Calculated properties

We ran r²SCAN+rVV10 on the etch step *Y + *OH + HF(g) + H2O(g) → *Y-F + H2O(g) + H2O(g) (HF turning OH into H2O, with H2O as the proton's relay) on hydroxylated bixbyite Y2O3(111), with 3.1 bridging OH per nm² (1.94 nm² surface cell) (remark: not checked against measurements; a higher saddle may lie on the way; a lower path may exist) and found that its overall barrier including desorption (largest rise from any state to a later one) is 1.86 eV. When the reaction TiCpCl3(g) + 1/2 H2(g) + 7/2 SiH4(g) → TiSi2(s) + 3/2 SiCl2(g) + 5 CH4(g) is calculated with ωB97M-V with measured sublimation enthalpies and rev-vdW-DF2's formation energy of the solid (remark: this method missed its lab check), the ΔH_298K for the reaction is -3.77 eV. We ran r²SCAN on HSE06 geometries on the (N_O–N_O) defect complex in monoclinic InGaZnO4 in P2/m (Ga and Zn ordered in rows, charge +1, spin 1/2, on the O site with 2 Ga and 2 Zn at a mean 1.99 Å and the O site with 2 Ga and 2 Zn at a mean 1.99 Å, about C2h symmetry, nucleus: O with 1 Zn at 2.01 Å and 3 In at 2.17 to 2.20 Å, 3.44 Å from the atom with the most spin, mean of 4 alike) and found that its e²qQ/h for ¹⁷O is -1.13 MHz and its Voronoi spin population of the atom is 0.005 electrons. We ran DD-PBE0 on HSE06 geometries on Ta_Al in corundum (Al2O3) (charge -1, spin 3/2, about C3 symmetry, nucleus: Al with 6 O at 1.87 to 1.99 Å, 2.69 Å from the atom with the most spin) and found that its ²⁷Al nuclear quadrupole coupling constant (NQCC) is 1.91 MHz and its Voronoi spin population of the atom is 0.019 electrons. When the reaction CH3CH(CH3)OH* → CH3CH(CH3)O* + H* on Ir(111) precovered with 7.8 CO per nm² (1.03 nm² cell) is calculated with rev-vdW-DF2 (remark: this method missed its lab check on clean surfaces' barriers; the layer rearranges into a higher form than its reference, and a lower one may exist; any barrier to entering the layer is left out), the transition-state energy referenced to the vapor-phase reactant is 0.26 eV. We ran r²SCAN+rVV10//rev-vdW-DF2 on the reaction AlH(CH3)2* → AlH(CH3)* + CH3* on Al-terminated RuAl(100) precovered with 11.2 CO per nm² (1.07 nm² cell) (remark: the same calculation in rev-vdW-DF2 missed its lab check on clean surfaces' barriers; the layer rearranges into a higher form than its reference, and a lower one may exist; an adsorbed state may be short-lived; the barrier may be too low, as DFT didn't follow the whole path) and found that its E_a of the reverse step, with the products adsorbed apart as the reference is 1.14 eV. When the reaction MoH2(EtCp)* → MoH(EtCp)* + H* on Mo(110) is calculated with harmonic transition-state theory on rev-vdW-DF2 (remark: this method missed its lab check on barriers; an adsorbate's ring lies on the surface, and has nearly left its metal), the log10 of the reverse reaction rate per site in s⁻¹ at unit coverages and 300 °C is 9.5. When the gas-phase dissociative ionization e⁻ + C5Me5H → C5Me5 + H⁺ + 2 e⁻ (parent molecule: pentamethylcyclopentadiene) is calculated with CCSD(T)//ωB97X-D3(BJ), the thermochemical threshold E_th(0 K) is 16.98 eV. We ran r2SCAN on cleavage fracture on (100) planes in orthorhombic HfSi2 in Cmcm (C49 structure, axes c < a < b, cut through an atomic plane whose atoms are split between the two faces, 1 Hf + 1 Si per cell outermost on one face and 1 Hf + 3 Si per cell on the other) (remark: r2SCAN probably overstates the clean faces' magnetism; this cut was chosen for its relaxed work, and a flat one may break fewer bonds) and found that its decohesion stress at 1.4 Å opening without atomic relaxation is 16.1 GPa, its decohesion stress at 1.9 Å opening without atomic relaxation is 9.12 GPa, its decohesion stress at 2.6 Å opening without atomic relaxation is 3.77 GPa and its decohesion stress at 3.6 Å opening without atomic relaxation is 1.69 GPa. We ran RPBE//rev-vdW-DF2 on the decomposition of surface-bound CH3CH2OH to surface-bound CH3CHOH and H on Ru(0001) with 11.8 coadsorbed F atoms per nm² (surface cell area 1.02 nm²) and found that its activation barrier relative to the adsorbed reactant is 2.31 eV. When a Zn atom (neighbours O at 1.90, 1.99, 2.04 and 2.04 Å; nearest metal Ga at 2.62 Å; 2.44 Å from the defect) at interstitial H (charge +1; as a hydroxyl; nearest metals Zn at 2.4 Å, Zn at 2.6 Å, Zn at 2.8 Å, Ga at 2.9 Å and In at 3.0 Å) in amorphous multicomponent oxide with In, Ga and Zn cations in a mole ratio of 1:1:2 is calculated with r2SCAN (remark: not checked against measurements; a learned potential made the glass; includes a lasting rearrangement of the glass; without the cell's charged background, about 0.2 eV higher per unit of positive charge; with the core hole its sign may differ), the Zn 1s binding energy shift in the initial-state approximation, relative to the Zn mean in the pristine film is 0.43 eV and the initial-state ΔBE(Zn 1s) vs. the same atom without the defect is 0.50 eV. When an ordered monolayer of the carboxylic acid C7HF5O2 (R-COOH → RCOO* + H*, R = pentafluorophenyl, H* on a surface anion) on bare GaN(10-10) (4.06 molecules per nm², 2 per cell) is calculated with optB88-vdW on rev-vdW-DF2 geometries (remark: not checked against measurements), the SAM formation energy per molecule vs the unfunctionalized surface and gas-phase precursor (negative if exothermic) is -3.90 eV. When AlSb in F-43m (in tension along [100], other stresses relaxed) is calculated with PBEsol, the true stress at 1% elongation is 0.55 GPa, the true stress at 2.5% elongation is 1.41 GPa, the true stress at 5% elongation is 2.94 GPa, the true stress at 7.5% elongation is 4.54 GPa, the true stress at 10% elongation is 6.21 GPa and the true stress at 12.5% elongation is 7.87 GPa. We ran r²SCAN+rVV10 on a short-circuited Ru(0001)/wurtzite AlN(0001)/Ru(0001) capacitor (8 cation planes thick, hcp Ru strained to fit the film, abrupt single-domain model, with 1/3 H added for each outermost cation at its top interface, polarized away from the top interface, at the interface that the polarization points away from) (remark: not checked against measurements) and found that its height of the film's outermost N atom relative to its last cation plane is 0.57 angstrom. We ran r²SCAN+rVV10 on wurtzite ZnO with Be on 8.33% of the cation sites ((0001) film at +3% biaxial strain, one quasi-random Zn44Be4O48 cell) and found that its average Born effective charge of Zn perpendicular to the c axis is 2.10 e, its mean c-axis Born effective charge of Zn is 2.13 e, its average Born effective charge of Be perpendicular to the c axis is 2.00 e, its mean c-axis Born effective charge of Be is 1.96 e, its average Born effective charge of O perpendicular to the c axis is -2.10 e and its mean c-axis Born effective charge of O is -2.11 e. When gaseous Cr(CO)4(NCMe) (name: (acetonitrile)tetracarbonylchromium) is calculated with binary-encounter-Bethe (BEB) theory on Hartree-Fock orbitals with an ωB97M-V threshold (remark: not checked against measurements; its ionization threshold is unsure), the total electron-impact ionization cross section Q_ion(50 eV) is 18.2 Å², the total electron-impact ionization cross section Q_ion(70 eV) is 20.3 Å², the total electron-impact ionization cross section Q_ion(100 eV) is 20.8 Å², the total electron-impact ionization cross section Q_ion(200 eV) is 17.8 Å², the total electron-impact ionization cross section Q_ion(500 eV) is 11.2 Å² and the total electron-impact ionization cross section Q_ion(1000 eV) is 6.94 Å².